Calculated properties

RhAuSe4 (P2/m) | r2SCAN meta-GGA | Au 5d orbital occupancy per atom: 9.3 | band center ε_5d − E_F of occupied Au states: -5.00 eV | Rh 4d orbital occupancy per atom: 8.0 | band center ε_4d − E_F of occupied Rh states: -3.04 eV | Se 4p orbital occupancy per atom: 4.3 | band center ε_4p − E_F of occupied Se states: -3.74 eV